Calculated properties

formula & space group & case & theory & remark & log₁₀(N_vac/N_host) for a trapped B fraction of 0.5 at T = 100 °C & log₁₀(N_vac/N_host) for a trapped B fraction of 0.5 at T = 400 °C & log₁₀(N_vac/N_host) for a trapped B fraction of 0.5 at T = 800 °C \\
\hline
tantalum heminitride & #162 & B at a vacancy trap on the N sublattice, the lowest of the inequivalent N sites & PBEsol on rescaled r2SCAN geometries & not checked against measurements; the lowest interstitial has a host atom off its site, which may take a high barrier to reach; in the undisturbed crystal it would dissolve less, bind to vacancies more strongly and perhaps move faster & -28.1 & -15.4 & -9.6 \\
Ti2CN & I41/amd & B trapped at a vacancy of C & r2SCAN+rVV10 on rescaled r2SCAN geometries & not checked against measurements; the lone vacancy reconstructs, with one N atom moved from its own site to a site of C & -54.5 & -29.9 & -18.5 \\